* a single Re adatom on Cu(100): transition-state theory on r²SCAN+rVV10 (remark: this method missed its lab check on barriers; functionals disagree on its spin; the prefactor is assumed, and may be tenfold off) per-path rate constant for adatom exchange with a surface atom at 25 °C 9.8 s⁻¹, per-path rate constant for adatom exchange with a surface atom at 100 °C 1900 s⁻¹, per-path rate constant for adatom exchange with a surface atom at 250 °C 770000 s⁻¹, per-path rate constant for adatom exchange with a surface atom at 400 °C 2.2e+07 s⁻¹